Calculated properties

Crystal; Symmetry; System; Functional; Remark; Result
AlAu2Pd3; Cmmm; -; r²SCAN; -; formation energy from the elements -0.47 eV/atom
AlGaSSe2; Cc; (010)-oriented surface, 23.0 Å thick layer; HSE06; -; calculated band-gap energy 3.06 eV
cubic Cr2CuO4; -; nickel on the chromium site, Ni doping level: 12.5%; HSE06; doubtful; "net spin magnetic moment per cell 18 Bohr magnetons; maximum spin magnetic moment on a single atom 2.859 Bohr magnetons"
FeGe2; -; (100) film, about 9 Å thick, with Pb for the outermost Ge; HSE06; doubtful; work function 3.93 eV